crystal & space group & case & functional & harmonic mean of the directional hole effective masses [m_e] \\
\hline
PtZrS$_4$ & P2/m, #10 & -3% (100) biaxial strain, out-of-plane dimension fixed & PBE+rVV10L & 0.474 \\